Simulation summary

r2SCAN+rVV10 predicts that a freestanding (100)-oriented film of rocksalt MgO (Fm-3m, 9 cation layers thick) (pristine surface) (remark: not checked against measurements) has a surface excess stress parallel to the cell edge of length 2.96 Å (positive values indicate tension) of 3.51 N/m, a τ⊥ (surface stress normal to the 2.96 Å cell edge, tension positive) of 3.51 N/m and a shear surface stress along the 2.96 Å cell edge (absolute value) of 0.00 N/m.